## Al impurity at the (10-12) symmetric tilt boundary with [1-210] tilt axis in hexagonal close-packed Ru, solute at the most compressed Ru site of the GB, 1 atom per 0.69 nm²
r2SCAN results
remark: this method missed its lab check
solute binding energy relative to a substitutional site in bulk Ru, negative if bound: -0.59 eV